| Crystal | Symmetry | Case | Theory | Remark | Result |
|---|---|---|---|---|---|
| single Hf atom on freestanding monolayer h-BN with one N vacancy | - | saddle-point geometry for through-sheet diffusion | r2SCAN+rVV10 | the highest hop lies on one face, not in the crossing | height above the sheet's mid-plane 1.21 Å; Bader charge of Hf 1.75 e; Hirshfeld moment of Hf 0.17 μB; net spin moment 1 μB; shortest Hf-N distance 2.04 Å; shortest Hf-B distance 2.15 Å |
| Si-terminated IrSi(011) with adsorbed cyclo[C(CHCH$_2$)CHCHCHCH] (axes b < a < c) | - | - | rev-vdW-DF2 | - | shortest bond from adsorbate C to surface Si 1.91 Å; shortest bond from adsorbate C to surface Ir 2.22 Å; longest C-C bond length within the adsorbate 1.54 Å |
| bare (0001) face of ruthenium | - | pentakis(dimethylamido)tantalum adsorbed on a full inhibitor layer of (dimethylamino)trimethylsilane (bound by SiMe3(NMe2) → SiC5H14N* + ½ H2; 1.9 per nm²), 1.57 nm² surface unit cell, gas-phase pressure of 10 Pa | transition-state theory on rev-vdW-DF2//r2SCAN+rVV10 | not checked against measurements; with estimated vibrations | log10 of the equilibrium fractional coverage by the intact molecule, ignoring reactions (250 °C) -11.5 |
| bare Cu(111) | - | reaction [C5HF6O2]* + HfCp(NMe2)3 → NMe2* + [C5HF6O2]Hf(C5H5)(NMe2)2* (HfCp(NMe2)3 = (cyclopentadienyl)tris(dimethylamido)hafnium) at a full inhibitor layer of hexafluoroacetylacetone (enol) (bound by Hhfac → C5HO2F6* + ½ H2; 2.7 per nm²), 1.48 nm² cell, gas at 10 Pa | transition-state theory on rev-vdW-DF2//r2SCAN+rVV10 | not checked against measurements; from a constrained structure, not a true saddle; with estimated vibrations | log10 of the rate constant of the reaction from the adsorbed state in s⁻¹ (250 °C) -8.3 |
| InSb | F-43m | intrinsic stacking fault on (111), under 2% compressive biaxial strain in the plane | HSE06 on r2SCAN geometries | not checked against measurements | fault energy 25.7 mJ/m² |
| bixbyite yttrium oxide | - | H$_{\mathrm{i}}$ center, lowest-energy state along the hop path | DFT-r2SCAN | not checked against measurements | lowest principal value of the elastic dipole (positive if it expands the crystal) (charge +1, Fermi level at the valence band top) 0.2 eV; middle principal value of the elastic dipole (positive if it expands the crystal) (charge +1, Fermi level at the valence band top) 2.3 eV; highest principal value of the elastic dipole (positive if it expands the crystal) (charge +1, Fermi level at the valence band top) 4.7 eV |
| h-boron nitride | - | V$_{\mathrm{B}}$ center, experimental lattice constants, q = -3 | DFT-r2SCAN | - | Bader charge of N (one atom 1.8 Å from the defect's centre) -2.19 e; Bader charge of N (mean over 2 atoms 1.9 Å from the defect's centre) -2.18 e; Bader charge of B (mean over 4 atoms 2.5 Å from the defect's centre) 2.22 e; Bader charge of B (mean over 2 atoms 2.6 Å from the defect's centre) 2.21 e; Bader charge of N (mean over 3 atoms 2.8 Å from the defect's centre) -2.21 e; Bader charge of B (one atom 2.8 Å from the defect's centre) 2.24 e |
| rutile tin dioxide | - | Ag$_{\mathrm{i}}$ center | DFT-HSE06 | a lower state may be missing; this method missed its lab check | highest stable charge 3 e; lowest stable charge 0.00 e |